Within PET-OMAD-S (machine-learned potential), a neutral vacant selenium site (site 2 of 3) in Sn$_3$Pb$_4$S$_4$Se$_3$ in Cm, #8 (42-atom supercell, referenced to the pure elements) is found to have an E$_f$ of 1.8 eV.

A neutral vacant thallium site in Tl$_3$Ca in Pm$\bar{3}$m, #221 (in the calcium-rich limit, using a cell of 32 atoms) was studied in r2SCAN meta-GGA (remark: doubtful), where its E$_f$ equals 0.3 eV.

A neutral vacant germanium site (5-fold site) in ordered LaRh$_2$Ge$_{1.5}$Si$_{0.5}$ in P$\bar{4}$m2, #115 (30-atom supercell, referenced to the pure elements) was studied in HSE06 hybrid DFT (remark: doubtful: it includes the strain energy of another functional's geometry), where its E$_f$ equals 3.3 eV.

A neutral vacant vanadium site in VTi$_2$Zr$_2$C$_5$ in R$\bar{3}$m, #166 (40-atom supercell, referenced to the pure elements) was studied in vdW-DF3-opt1 (remark: doubtful: it includes the strain energy of another functional's geometry), where its E$_f$ equals 6.8 eV.

Within DFT (PBEsol), a neutral vacant barium site (next to 2 Se and 4 Te) in ordered BaSe$_{0.25}$Te$_{0.75}$ in Cmmm, #65 (32-atom supercell, referenced to the pure elements) is found to have an E$_f$ of 6.2 eV.

Within DFT (PBEsol), a neutral vacant hafnium site (next to 2 Hf, 4 In and 8 Zn) in InZn$_3$Hf$_2$ in Fmmm, #69 (36-atom supercell, referenced to the pure elements) is found to have an E$_f$ of 1.9 eV.

Within AM05, a neutral vacant strontium site (next to 6 Pd and 2 Si) in Pd$_3$Sr$_3$Si in P$\bar{1}$, #2 (28-atom supercell, referenced to the pure elements) (remark: doubtful: it includes the strain energy of another functional's geometry) is found to have an E$_f$ of 2.7 eV.

A neutral Zr vacancy in ZrNbW4 in F-43m (24-atom cell, from the pure elements) was studied in HSE06 hybrid DFT (remark: doubtful: it includes the strain energy of another functional's geometry), where its E$_f$ equals 6.3 eV.

A neutral Hf-on-Ni antisite in HfNi4Si2 in P42/mnm (28-atom cell, from the pure elements) was studied in AM05 (remark: doubtful: it includes the strain energy of another functional's geometry), where its E$_f$ equals 0.9 eV.

Within r2SCAN meta-GGA, a neutral Mo-on-Ni antisite (site 1 of 2) in D022 MoNi3 in I4/mmm (36-atom cell, Mo-rich) is found to have an E$_f$ of 0.8 eV.

Within PET-OMat-S (machine-learned potential), a neutral yttrium antisite on the indium site in Sn$_2$InY$_2$ in P4/mbm, #127 (30-atom supercell, referenced to the pure elements) is found to have an E$_f$ of -1.4 eV.

Within DFT (PBEsol), a neutral tantalum antisite on the silicon site (site 7 of 7) in TaSi$_7$C$_8$ in Cm, #8 (32-atom supercell, referenced to the pure elements) is found to have an E$_f$ of 2.8 eV.

Within PET-MAD-S 1.6+D3(BJ) (machine-learned potential), a neutral S vacancy (site 3 of 3) in Cd6S5Se in R3 (24-atom cell, from the pure elements) is found to have an E$_f$ of 3.2 eV.

A neutral In vacancy (site 5 of 5) in In5GaP2Sb4 in Pmm2 (24-atom cell, from the pure elements) was studied in HSE06 hybrid DFT (remark: doubtful: it includes the strain energy of another functional's geometry), where its E$_f$ equals 3.3 eV.

A neutral vacant tin site (site 1 of 4) in Sn$_4$Ge$_2$STe$_5$ in P3m1, #156 (36-atom supercell, referenced to the pure elements) was studied in HSE06 hybrid DFT (remark: doubtful: it includes the strain energy of another functional's geometry), where its E$_f$ equals 0.4 eV.

A neutral lithium antisite on the manganese site in MnCu$_3$LiS$_4$ in P$\bar{4}$3m, #215 (36-atom supercell, referenced to the pure elements) was studied in SevenNet-0 (machine-learned potential), where its E$_f$ equals -0.1 eV.